First-principles data

- GaSn3As5 (space group P3m1): r2SCAN+rVV10 energy of formation -0.09 eV/atom
- MnIr2 (space group P-3m1): DFT (r2SCAN) largest atomic moment 3.43 μB, magnetisation 0.00 T, size of the spin polarisation at Fermi level 0.00 %, lead of parallel spins over the best other order -235 meV per magnetic atom
- NiGe(BO3)2 (space group R-3): r2SCAN+U (remark: the magnetic order is undecided) largest atomic moment 1.74 μB, magnetisation 0.27 T, lead of parallel spins over the best other order 0.0 meV per magnetic atom
- K8Ti9Te18 (space group Cm), (111) slab: r2SCAN+rVV10 surface energy 0.40 J/m2
- W2Re3Os4B (space group P63/mmc), no spin: DFT (r2SCAN) energy of formation 0.01 eV/atom
- In(NH3)F3 (space group R3c): DFT (r2SCAN) net moment 0.00 μB/atom
- Tl7InO12 (space group R-3): DFT (r2SCAN) density 9.80 g/cm³, energy above competing phases 25 meV/atom, cohesive energy 3.42 eV/atom
- Sr3SnO4 (space group Pa-3): DFT (r2SCAN) density 5.39 g/cm³, energy above competing phases 50 meV/atom, cohesive energy 5.09 eV/atom
- Li2Cu2MgZnCr2O8 (space group P2/m): r2SCAN+U (remark: the magnetic order is undecided) net moment 0.00 μB/atom
- Ta2NbO8 (space group P2): DFT (r2SCAN) density 6.61 g/cm³, cohesive energy 6.95 eV/atom
- Ni3V2O6 (space group C2/m): DFT (r2SCAN) energy of formation -1.77 eV/atom
- BaSm2CuO5 (space group P4/mbm): DFT (r2SCAN) energy of formation -2.92 eV/atom
- Li3SrGaSe4 (space group Pca21): DFT (r2SCAN) energy of formation -1.39 eV/atom
- NaCa6Ni3O12 (space group C2): r2SCANh theoretical band gap 1.82 eV
- GeRu2O7 (space group C2/c): r2SCAN+U volume 10.2 Å³/atom
- KLi6Ni2N3 (space group P-3m1): DFT (r2SCAN) largest atomic moment 0.72 μB, magnetisation 0.00 T, size of the spin polarisation at Fermi level 0.00 %, lead of parallel spins over the best other order -22.6 meV per magnetic atom
- Cs2BaTe2O8 (space group Cm), (001) surface: DFT (r2SCAN) surface energy 0.18 J/m2
- CaNi2Si2 (space group I4/mmm): DFT (r2SCAN) density 4.70 g/cm³, energy above competing phases -40 meV/atom, cohesive energy 4.79 eV/atom, states at Fermi level 0.54 per eV per atom
- TaOsC (space group P3): DFT (r2SCAN) bulk modulus 362 GPa
- Fe2VO4 (space group P21/m): r2SCAN+U (remark: the magnetic order is undecided) largest atomic moment 3.44 μB, magnetisation 0.76 T, lead of parallel spins over the best other order -36.6 meV per magnetic atom; vs lab value: Fe2VO4 (spinel, Fd-3m): saturation moment per atom 0.109 μB (4.2 K)
- La2Rh3C2 (space group Cmmm): DFT (r2SCAN) theoretical band gap 0.00 eV
- YMoSbO7 (space group P-1): r2SCAN+rVV10 density 5.68 g/cm³, energy above competing phases 71 meV/atom, cohesive energy 5.69 eV/atom
- Hf2S5 (space group Pbcn): r2SCAN+rVV10 volume 17.5 Å³/atom
- HfZr2Ta2Al2Si (space group Cmcm), (110) surface: DFT (r2SCAN) surface energy 2.19 J/m2
- Sr27Se20S6 (space group R-3m): r2SCANh (remark: the crystal is unstable) energy to give off solid Se 4.80 eV per Se atom
- SiN2 (space group Pa-3): r2SCAN, at 300 K with vibrations volume at 300 K with vibrations by r2SCAN 7.37 Å³ per atom
- V2Pd2Pt (space group Immm): DFT (r2SCAN) net moment 0.00 μB/atom
- Ni4PtCu (space group Amm2): DFT (r2SCAN) shear modulus 89 GPa, Young's modulus 234 GPa
- Hf3CdB4 (space group P-6m2): DFT (r2SCAN) energy of formation -0.80 eV/atom
- Nb2SeS2 (space group P-3m1): r2SCAN+rVV10 energy of formation -1.01 eV/atom
- CaNiPd2 (space group P4/mmm): DFT-PBEsol shear modulus 45 GPa, Young's modulus 118 GPa
- CuAgC (space group P63/mmc): DFT (r2SCAN) volume 13.7 Å³/atom